Q: What does GGA-PBEsol give for Mg4 S3 Se2 Zn1 (R3m) (under biaxial strain of +0.5% in the (0001) plane)?
A: The static dielectric constant is 7.6.

Q: What does HSE give for Cd3 Mg1 S1 Te3 (R3m)?
A: The formation energy is -0.72 eV/atom.

Q: What does PET-OMat-S (machine-learned potential) give for CsCd4P3 (P4/mmm)?
A: The shear modulus (Hill average) is 14.48 GPa, the Young's modulus (Hill average) is 36.83 GPa, the elastic constant C11 is 69.39 GPa, the elastic constant C12 is 13.94 GPa, the elastic constant C13 is 10.96 GPa and the elastic constant C33 is 40.08 GPa.

Task: estimate the PET-OMat-S (machine-learned potential) result for LaHfIr2 (P4/mmm).
Answer: volume 20.1 Å³/atom

Q: What does HISS give for B1 In3 P4 (R3m)?
A: The calculated band gap is 0.76 eV.

Q: What does r²SCAN give for Ni4N (Pm-3m) (-1.6% biaxial strain in the (001) plane)?
A: The net magnetic moment is 0.37 μB/atom.

Task: estimate the r2SCAN+rVV10 result for Au3 Pt2 (R-3m) (under biaxial strain of -1% in the (0001) plane).
Answer: density of states within about 0.2 eV of the Fermi level 0.421 states/eV per atom

Q: What does HSE give for ScRuGa5 (P4/mmm)?
A: The bulk modulus is 102 GPa.

Task: estimate the PET-MAD-S 1.6 (machine-learned potential) result for Al1 Ba1 Si1 Sr1 Zn2 (P3m1).
Answer: bulk modulus 43 GPa

Task: estimate the SCAN result for Au1 Cd2 Hf1 (F-43m).
Answer: density of states within about 0.2 eV of the Fermi level 0.355 states/eV per atom and mean Fermi velocity 6.798 10⁵ m/s

Task: estimate the BLYP result for LaAgInGa2 (Imm2).
Answer: volume 24.7 Å³/atom

Task: estimate the HSE result for Ga1 Ta1 V1 (Imma) (under biaxial strain of -1% in the (100) plane).
Answer: lowest optical phonon at the zone centre (negative if imaginary) 120.9 cm⁻¹

Q: What does RPA@r2SCAN give for CoGeSi (F-43m)?
A: The formation energy is -0.12 eV/atom.

Task: estimate the AM05 result for O8 Pb3 Zr1 (C222) (remark: doubtful: it includes the strain energy of another functional's geometry).
Answer: formation energy -1.41 eV/atom

Q: What does r²SCAN give for Ge1 Si5 (Imm2) ([010] axis strained uniaxially by -0.75%)?
A: The energy relative to the unstrained cell is 0.631 meV/atom and the uniaxial stress, positive in tension is -1.282 GPa.

Q: What does HSE give for Ag2 Mn1 Se4 Zr1 (Fmm2) (remark: doubtful)?
A: The hole mass (harmonic mean over directions) is 1.482 m_e.

Q: What does HSE give for AuAl (P-6m2)?
A: The lowest optical phonon at the zone centre (negative if imaginary) is 186.5 cm⁻¹.

Q: What does TASK give for CaWO4 (I41/a)?
A: The calculated band gap is 5.16 eV.

Task: estimate the PET-OMat-S (machine-learned potential) result for TiCrNiAl (F-43m).
Answer: bulk modulus 143 GPa

Q: What does r²SCAN give for N3 Ta2 V1 (Cm)?
A: The formation energy is -1.32 eV/atom.

Q: What does GGA-PBEsol give for ordered In0.5Al0.5Se (P-1)?
A: The bulk modulus is 22 GPa.

Task: estimate the DSH result for As1 O5 Ta1 (P4/nmm) ([110] axis strained uniaxially by -3.6%).
Answer: calculated smallest direct gap 7.543 eV

Task: estimate the HISS result for NiB (I41/amd).
Answer: density of states within about 0.2 eV of the Fermi level 0.390 states/eV per atom

Task: estimate the GGA-PBEsol result for RbCs3KF5 (Cm).
Answer: volume 24.0 Å³/atom